Computed values

CsKAgInCl6 (P4/nmm) by WC (remark: doubtful: it includes the strain energy of another functional's geometry) => total-energy difference E − E(ordered F-43m) -1.325 meV/atom
tetragonal LaPbAlTiO6 (P42/mmc) by SCAN (remark: doubtful: it includes the strain energy of another functional's geometry) => total-energy difference E − E(ordered F-43m) 13.61 meV/atom
tetragonal BaSrZrSnO6 (P42/mmc) by GGA-PBEsol => total-energy difference E − E(ordered F-43m) 8.014 meV/atom
tetragonal KSrHfBiO6 (P42/mmc) by GGA-PBEsol => total-energy difference E − E(ordered F-43m) 18.40 meV/atom
tetragonal LuPtBi (P4/nmm) by GGA-PBEsol => total-energy difference E − E(ordered F-43m) 263.1 meV/atom
LiZnN (P4/nmm) by LDA (remark: doubtful: it includes the strain energy of another functional's geometry) => total-energy difference E − E(ordered F-43m) 110.5 meV/atom